Calculated properties

At the optB88-vdW on rev-vdW-DF2 geometries level, an ordered monolayer of the alcohol C4H10O (R-OH → RO* + ½ H2, R = butyl) on (111) face of bare nickel (coverage 4.81 molecules nm⁻², 1 per surface cell) (remark: not checked against measurements; uncertain by about 0.2 μB) shows a coating-induced spin moment change of the ferromagnetic slab of 0.1 μB per molecule.